DFT results

SOGGA predicts that Al1 Ca3 O1 [Pm-3m] (+1% [110] uniaxial strain, lateral dimensions fixed) has a density of states N(E) averaged over approximately E_F ± 0.2 eV of 0.698 states/eV per atom, a strain energy per atom of 0.620 meV per atom and a σ_uniaxial (tensile > 0) of 1.083 GPa.